Computed values

hybrid DFT (HSE06) predicts that a palladium-for-scandium substitution in Al7N8Sc (Cm, monoclinic) (chemically ordered alloy) has a d_min(Pd–N), q = +2 of 1.95 Å, a displacement of Pd from the lattice site in charge state +2 of 0.08 Å, a d_min(Pd–N), q = +1 of 1.99 Å, a displacement of Pd from the lattice site in charge state +1 of 0.03 Å, a d_min(Pd–N), q = 0 of 2.06 Å and a displacement of Pd from the lattice site in charge state 0 of 0.06 Å.

hybrid DFT (HSE06) gives a palladium-for-boron substitution in boron nitride (F-43m, cubic) a d_min(Pd–N), q = -1 of 1.90 Å, a displacement of Pd from the lattice site in charge state -1 of 0.09 Å, a d_min(Pd–N), q = -2 of 1.91 Å, a displacement of Pd from the lattice site in charge state -2 of 0.02 Å, a d_min(Pd–N), q = -3 of 1.94 Å and a displacement of Pd from the lattice site in charge state -3 of 0.02 Å.

DD-RSH-CAM predicts that Pd on Al's site in Al7BN8 (Cm) (an ordered alloy, on the 4b site with 4 N neighbours at a mean 1.90 Å) has a d_min(Pd–N), q = +4 of 1.99 Å, a displacement of Pd from the lattice site in charge state +4 of 0.36 Å, a d_min(Pd–N), q = +3 of 2.02 Å, a displacement of Pd from the lattice site in charge state +3 of 0.30 Å, a d_min(Pd–N), q = +2 of 2.05 Å and a displacement of Pd from the lattice site in charge state +2 of 0.33 Å.

DFT (r2SCAN) predicts that interstitial Pd in GaAl7N8 (Cm) (an ordered alloy) has a d_min(Pd–N), q = -2 of 2.02 Å.